Calculated properties

When MgPdO3 (R-3, rhombohedral) is calculated with hybrid DFT (HSE06), the hole mass (harmonic mean over directions) is 3.003 m_e.